Computed values

[transition-state theory on r2SCAN+rVV10 (no better than guessing on published processes)] bare Ru(0001) versus amorphous Ta2O5 with 4.7 OH per nm², initial uptake of bis(ethylcyclopentadienyl)ruthenium after the inhibitor acetylacetone (enol) (100 Pa; a full layer wherever it stays), precursor at 10 Pa (remark: this method missed its lab check on sticking probabilities; first steps on ideal surfaces, not a film's selectivity; one patch of a glass that a learned potential made; the slab has a lower form; this approach missed its lab check on selectivity; uptake on Ru(0001) is rough): log10 of the uptake rate on Ru(0001) over that on Ta2O5 (150 °C) = 16.1
[r2SCAN+rVV10] polar orthorhombic (Pca21) HfO2 with Si on 6.25% of the cation sites, clamped to the polar phase's (001) plane at -1% biaxial strain, in its own lowest orientation, one quasi-random Hf30Si2O64 cell (remark: not checked against measurements): energy relative to the polar Pca21 film = 0.0 meV per formula unit
[scalar-relativistic CCSD(T)] isolated system of one neutral gallium atom and one neutral osmium atom, most stable electronic state found, E = 0 for the dissociated atoms (remark: not checked against measurements; lacks spin-orbit coupling, which matters here): interaction energy (1 Å apart) = 175.1 eV, interaction energy (1.1 Å apart) = 109.8 eV, interaction energy (1.2 Å apart) = 69.53 eV, interaction energy (1.5 Å apart) = 17.27 eV, interaction energy (1.6 Å apart) = 10.16 eV, interaction energy (1.8 Å apart) = 2.187 eV
[r2SCAN+rVV10] amorphous WO3 surface bearing 4.1 OH groups per square nanometer, a model of the native oxide on W metal, full inhibitor layer of pyridine (bound by pyridine + H* → C5H6N*), 1.4 molecules per nm² in a 1.46 nm² surface cell (remark: one more molecule would fit; one patch of a glass that a learned potential made; this layer may not form): highest occupied level of the slab (relative to vacuum) = -5.97 eV, lowest unoccupied level of the slab (relative to vacuum) = -3.25 eV